## tetragonal Br1 I1 Mn2 O1 (I4mm, tetragonal)
r²SCAN results
formation enthalpy: -1.30 eV/atom

## LaMoO3 (R-3c)
r2SCAN+U results
mean atomic volume: 13.4 Å^3/atom

## KUS2 (R-3m)
r2SCAN+rVV10 results
remark: the magnetic order is undecided
net magnetization: 0.75 μB/atom

## monoclinic F2 H2 Mg1 O4 S1 (C2/c, monoclinic)
r2SCAN+rVV10 results
formation enthalpy: -1.98 eV/atom